Calculated properties

* BrNa (P6_3/mmc, no. 194): DFT (r2SCAN) net spin moment 0.0 μB per atom
* YZr4N4 (C2/m): DFT (r2SCAN) net spin moment 0.0 μB per atom
* GaLiS2 (Pna2_1, no. 33): DFT (r2SCAN) net spin moment 0.0 μB per atom
* Ir4Sc3Zn (P4/mmm, no. 123): DFT (r2SCAN) net spin moment 0.0 μB per atom
* Ca2P2S6 (P2_1/c, no. 14): DFT (r2SCAN) net spin moment 0.0 μB per atom
* B4Ni (R-3m, no. 166): DFT (r2SCAN) net spin moment 0.0 μB per atom
* ScCu3Ga2 (P63/mmc): DFT (r2SCAN) net spin moment 0.0 μB per atom
* Cs2SiI6 (Fm-3m): r²SCAN+rVV10 net spin moment 0.0 μB per atom